First-principles data

| compound | space group | system | method | volume [Å³ per atom] |
|---|---|---|---|---|
| Ti3AlN | Pm-3m | -1.5% uniaxial strain along [110] | RPBE | 14.3 |
| Al4CuTi | #38 | biaxial ε∥ = +0.5%, (001) plane | EAM (force field) | 16.2 |